When orthorhombic ordered Ge0.7Sn0.1Si0.2 [Imm2, no. 44] is calculated with PET-OMat-S (machine-learned potential), the K0 is 58 GPa.